At the r2SCAN level, Sr2TaSbO6 (R-3) shows an E_f of -2.71 eV per atom.
According to r2SCAN, ZrPdAs (Pnma) has an E_f of -1.00 eV per atom.
According to r2SCAN, Li4TiGeO6 (C2/m) has an E_f of -2.50 eV per atom.
At the r2SCAN+rVV10 level, BaAuO2 (P4/mmm) shows an E_f of -1.61 eV per atom.
At the r2SCAN+rVV10 level, cesium bromate (R3m) shows an E_f of -0.75 eV per atom. Measurements on CsBrO3 (R3m) find a formation enthalpy of -376 kJ/mol (hexagonal).
At the r2SCAN level, Nb2CS (R3m) shows an E_f of -0.87 eV per atom.
According to PBEsol, ilmenite-type lithium niobate (R-3) has an E_f of -2.60 eV per atom. Measurements on LiNbO3 (hexagonal, R3c) find a formation enthalpy of -1365.2 kJ/mol (298 K).
According to r2SCAN+rVV10, Li2GeTe2 (Pmn21) has an E_f of -0.66 eV per atom.
According to r2SCAN, Li6NiZn2Si3 (Imm2) has an E_f of -0.32 eV per atom.
According to optB86b-vdW, PbSiP (P-3m1) has an E_f of -0.06 eV per atom.
According to r2SCAN, Pa2HO3 (P-4m2) has an E_f of -2.92 eV per atom.
At the r2SCAN level, Ba4Si23 (Pm-3n) shows an E_f of -0.13 eV per atom.